Calculated properties

At the r²SCAN+rVV10 level, Hf$_{6}$PtC$_{4}$ [Cmcm] shows a cutoff MFP giving half of the total lattice thermal conductivity at room temperature by the BTE with the r2SCAN meta-GGA of 51.1 nm and a proportion of heat-carrying phonon scattering due to four-phonon interactions in an r2SCAN BTE calculation at room temperature of 4.8 %. According to HSEsol, Ba3Mo2O7 [I4/mmm] has an enthalpy of formation of -2.58 eV per atom. At the r²SCAN+U level, LiNi$_{2}$O$_{4}$ [Imma] shows a mean free path at which the normalized cumulative κ$_{ph}$ reaches 0.5 at room temperature in r²SCAN+U BTE calculations of 88.4 nm and a r2SCAN+U BTE 4ph share of heat-carrying phonon scattering at room temperature of 2.0 %. According to DFT (r2SCAN), the (010) facet of Er$_{3}$Tl [Pnma] has a γ$_{surf}$ of 1.13 J m-2. At the DFT (r2SCAN) level, ScZrAs$_{2}$ [I4$_{1}$/amd] shows a r2SCAN electron-phonon resistivity at room temperature in the lowest-resistivity direction, including any SOC correction of 23.41 μΩ cm. According to DFT (r2SCAN), hexagonal TbRh3Be2 [P6/mmm] has a theoretical density of 9.58 g/cm3, an energy above the convex hull of competing phases of 14 meV per atom and a DOS at E$_{F}$ of 0.49 per eV per atom. According to DFT (r2SCAN), Sc$_{2}$Os$_{5}$B$_{4}$ [Pbam] has a G of 161 GPa and an E-modulus of 408 GPa. According to DFT (r2SCAN), Ti$_{2}$Rh$_{6}$B [Fm$\bar{3}$m] has a net magnetization of 0.00 μB per atom.